bare Ru(0001), reaction Hf(NMe2)4 → C8H23HfN4* + H* (by C-H scission; Hf(NMe2)4 = tetrakis(dimethylamido)hafnium) at a full inhibitor layer of hexamethyldisilazane (bound by SiMe3(NHSiMe3) → Si2C6H18N* + ½ H2; 1.9 per nm²), less one molecule per cell,, 1.57 nm² cell, gas at 10 Pa by transition-state theory on optB88-vdW//r²SCAN+rVV10 (remark: not checked against measurements; other bonds change too; with estimated vibrations) => log10(net TOF / s⁻¹) at 150 °C, without competing reactions 4.1, log10(net TOF / s⁻¹) at 250 °C, without competing reactions 4.1, log10(net TOF / s⁻¹) at 350 °C, without competing reactions 4.0
amorphous Si3N4 with 4.3 NH2 and 4.3 NH per nm², reaction Mo(CO)6 → Mo(CO)5* + CO at a full inhibitor layer of 2,2,6,6-tetramethyl-3,5-heptanedione (enol) (bound by Hthd + NH2* → C11H19O2* + NH3; 1.7 per nm²), less one molecule per cell,, 1.16 nm² cell, gas at 10 Pa by transition-state theory on optB88-vdW//r²SCAN+rVV10 (remark: not checked against measurements; its edge-sharing tetrahedra may be unusually reactive; one patch of a glass that a learned potential made; the reference layer relaxed to a lower form; the slab has a lower form; with estimated vibrations) => log10(net TOF / s⁻¹) at 150 °C, without competing reactions -5.6, log10(net TOF / s⁻¹) at 250 °C, without competing reactions -4.6, log10(net TOF / s⁻¹) at 350 °C, without competing reactions -3.9
Cu2O(100) with a bridging OH density of 5.6 nm⁻², as a model of the native oxide on Cu, reaction HfCl4 → HfCl3* + Cl* at a full inhibitor layer of butanethiol (bound by BuSH + OH* → C4H9S* + H2O; 5.6 per nm²), less one molecule per cell,, at a gas pressure of 10 Pa, in a 1.43 nm² simulation cell by transition-state theory on HSE06-D3(BJ)//r²SCAN+rVV10 (remark: not checked against measurements; a product has no bond to the surface, and might desorb; a surface atom is drawn up, over an unknown barrier; from a constrained structure, not a true saddle; the top may be a constrained point on the way into the layer; with estimated vibrations) => log10(net TOF / s⁻¹) at 150 °C, without competing reactions -4.7, log10(net TOF / s⁻¹) at 250 °C, without competing reactions -3.9, log10(net TOF / s⁻¹) at 350 °C, without competing reactions -3.4
pristine TiN(100), reaction C5H7O2* + H2 → Hacac + H* at a full inhibitor layer of acetylacetone (enol) (bound by Hacac → C5H7O2* + ½ H2; 3.4 per nm²), at a gas pressure of 10 Pa, in a 1.78 nm² simulation cell by transition-state theory on optB88-vdW//r²SCAN+rVV10 (remark: r2SCAN+rVV10 missed its lab check on layers' densities and losses) => log10(net TOF / s⁻¹) at 150 °C, without competing reactions -17.9, log10(net TOF / s⁻¹) at 250 °C, without competing reactions -12.8, log10(net TOF / s⁻¹) at 350 °C, without competing reactions -9.3, log10(net TOF / s⁻¹) at 450 °C, without competing reactions -7.1
clean W(110) surface, reaction Et2S → C2H5S* + C2H5* (Et2S = diethyl sulfide), at a gas pressure of 10 Pa, in a 1.13 nm² simulation cell by transition-state theory on r²SCAN+rVV10 (remark: this method missed its lab check on sticking probabilities; with estimated vibrations) => log10(net TOF / s⁻¹) at 150 °C, without competing reactions 4.1, log10(net TOF / s⁻¹) at 250 °C, without competing reactions 4.4, log10(net TOF / s⁻¹) at 350 °C, without competing reactions 4.3, log10(net TOF / s⁻¹) at 450 °C, without competing reactions 4.3
a-SiO2 (4.1 OH/nm²), reaction [CHO2]* + MoCl5 → Cl* + [CHO2]MoCl4 at a full inhibitor layer of HCOOH (bound by HCOOH + OH* → CHO2* + H2O; 4.1 per nm²), less one molecule per cell,, at a gas pressure of 10 Pa, in a 1.45 nm² simulation cell by transition-state theory on HSE06-D3(BJ)//r²SCAN+rVV10 (remark: not checked against measurements; a higher saddle may lie on the way; an unconfirmed saddle; one patch of a glass that a learned potential made; the separated products may be too high; the slab has a lower form; with estimated vibrations) => log10(net TOF / s⁻¹) at 250 °C, without competing reactions -4.8, log10(net TOF / s⁻¹) at 400 °C, without competing reactions -4.1, log10(net TOF / s⁻¹) at 550 °C, without competing reactions -3.6
bare Mo(110), reaction [CH2O]* + Mo(cht)(CO)3 → [CH2O]Mo(cht)(CO)2* + CO (Mo(cht)(CO)3 = tricarbonyl(cycloheptatriene)molybdenum) at a full inhibitor layer of trimethoxy(propyl)silane (bound by Si(nPr)(OMe)3 → SiC5H13O2* + CH2O* + ½ H2; 2.0 per nm²), 1.54 nm² cell, gas at 10 Pa by transition-state theory on rev-vdW-DF2//r²SCAN+rVV10 (remark: not checked against measurements; a spectator ligand has slipped on or left its metal; no saddle was found; the products lie above the transition state; with estimated vibrations) => log10(net TOF / s⁻¹) at 150 °C, without competing reactions -31.1, log10(net TOF / s⁻¹) at 250 °C, without competing reactions -25.1, log10(net TOF / s⁻¹) at 350 °C, without competing reactions -20.9
amorphous Al2O3 with 7.2 OH per nm², reaction [C6H6N]* + Ru(tmm)(CO)3 → [C6H6N]Ru(tmm)(CO)2* + CO (Ru(tmm)(CO)3 = tricarbonyl(trimethylenemethane)ruthenium) at a full inhibitor layer of aniline (bound by aniline + OH* → C6H6N* + H2O; 4.5 per nm²), 1.11 nm² cell, gas at 10 Pa by transition-state theory on HSE06-D3(BJ)//r²SCAN+rVV10 (remark: not checked against measurements; from a constrained structure, not a true saddle; one patch of a glass that a learned potential made; the final products' energy is unknown; the slab has a lower form; with estimated vibrations) => log10(net TOF / s⁻¹) at 150 °C, without competing reactions -84.4, log10(net TOF / s⁻¹) at 250 °C, without competing reactions -68.6, log10(net TOF / s⁻¹) at 350 °C, without competing reactions -57.8